According to r2SCAN meta-GGA, SmLa2O4I in P4/mmm (remark: 4f moments left out) has a net magnetization of 0.00 μ_B/atom.
According to DFT-LDA, CsSeS in P-1 has a net magnetization of 0.00 μ_B/atom.
At the r2SCAN meta-GGA level, Bi3K4SbO12 in P-1 shows a net magnetization of 0.00 μ_B/atom.
At the r²SCAN+U+rVV10 level, Cu18O17(O2) in P1 shows a net magnetization of 0.00 μ_B/atom.
At the HSE06 hybrid DFT level, LaNdCu2O2Se2 in Pmma (remark: 4f moments left out) shows a net magnetization of 0.00 μ_B/atom.
According to r2SCAN meta-GGA, CuIrNi4NbTe2 in C2/m has a net magnetization of 0.00 μ_B/atom.
At the r2SCAN meta-GGA level, ordered Na0.25Li0.75F in Pm-3m shows a net magnetization of 0.00 μ_B/atom.
According to r²SCAN+rVV10, InSCl in R3m has a net magnetization of 0.00 μ_B/atom.
At the rev-vdW-DF2 level, ZnIBr in Pmmn shows a net magnetization of 0.00 μ_B/atom.
At the r²SCAN+rVV10 level, Al5Ir8MgK2Ge2 in I4/mmm shows a net magnetization of 0.00 μ_B/atom.
According to r2SCAN meta-GGA, IrAlLa2O6 in P21/c has a net magnetization of 0.00 μ_B/atom.
At the r²SCAN+rVV10 level, Ca3Pb3Bi6Te16 in R-3m shows a net magnetization of 0.00 μ_B/atom.